tetragonal Cd<sub>2</sub>OSe (space group I-42d, no. 122), point defect Cd<sub>Se</sub>, under the most favorable growth conditions for the defect / r²SCAN with HSE06 band edges / formation energy with the Fermi level at midgap -0.33 eV
monoclinic SrNb<sub>2</sub>O<sub>6</sub> (space group P2<sub>1</sub>/c, no. 14), point defect Sr<sub>i</sub>, under the most favorable growth conditions for the defect / r²SCAN with HSE06 band edges (remark: further charges may be stable) / formation energy with the Fermi level at midgap -1.59 eV